r2SCAN+rVV10 run on Ag2 Co3 Pt1 Sc2 (Fmmm, orthorhombic) (remark: doubtful: the cell and its end members may not have kept one structure) finished: enthalpy of mixing ΔH_mix from the P4/mmm end members ScPt2Ag and ScCo2Ag = 14.71 meV per atom